First-principles data

compound  space group  method  calculated band-gap energy [eV]
RbKAuAs  Pbcm, orthorhombic  r²SCAN+rVV10  1.23